First-principles data

1. clean (010) face of orthorhombic NiSi (Pnma, shortest axis b), surface Si atom (bonded to 4 Ni and Si, and to N of the adsorbate; level with the adsorbate-free surface's top heavy atom) beside intact adsorbed SiH2(NMe2)2, coverage 0.89 × 10¹⁴ cm⁻²: r²SCAN+rVV10 (remark: the thin slab distorts; the surface is metastable, as it has a lower form) shortest Si–Ni bond length 2.30 Å, maximum Si–Ni bond length 2.60 Å, bond length d(Si-Si) 2.45 Å, d(Si–N_ads) 1.94 Å